Compound & Space group & Case & Theory & Remark & Result & experiment \\
\hline
HfGeSi₄N₈ & #82 & - & GGA-PBEsol & - & m_e* 0.51 m0 & - \\
ZrBrCl(100) slab & #129 & t_film = 7.0 Å & GGA-PBE & - & E_vac − E_F 3.27 eV & - \\
ordered CdS₀.₂₅Se₀.₇₅(010) slab & #8 & t_film = 6.5 Å & HSE06@PBE & - & theoretical VBM–CBM gap 2.54 eV & - \\
fluorite-type Al2Cu & Fm-3m & - & GGA-PBEsol & - & mean density of states in a window of roughly ±0.4 eV centred on E_F 0.273 states/eV per atom & - \\
zircon erbium vanadate & - & - & r²SCAN & - & largest local magnetic moment (spin contribution) 2.946 μB & - \\
Ga₃As₂Sb(100) slab & #119 & t_film = 8.4 Å & GGA-PBE & - & surface energy per unit area 0.50 J m-2 & - \\
NaSn₅ & #113 & - & DFT-LDA & doubtful & mean density of states in a window of roughly ±0.4 eV centred on E_F 0.250 states/eV per atom & - \\
LaPtIn & #189 & - & GGA-PBEsol & - & mean atomic volume 23.2 Å3/atom & - \\
AgSb₃ & #221 & - & GGA-PBE & - & ρ_calc 7.653 g cm⁻³; mean nearest-neighbour distance 3.311 angstrom; lattice parameter a 4.682 angstrom; mean separation ⟨d⟩ between silver and its 12 closest neighbors 3.311 angstrom; mean separation ⟨d⟩ between antimony and its 12 closest neighbors 3.311 angstrom & - \\
α′-CoFe(110) slab & - & t_film = 9.9 Å & GGA-PBEsol & - & surface energy per unit area 2.64 J m-2 & - \\
Ba₂TiSnO₆ & #225 & In_Sn defect, 1-in-4 replacement & GGA-PBE & - & substitution energy 1.83 eV & - \\
titanium(IV) oxide(101̄1) slab & #180 & t_film = 7.8 Å & r²SCAN & - & E_vac − E_CBM 4.40 eV & TiO2 (phase not stated): electron affinity = 4.1 eV \\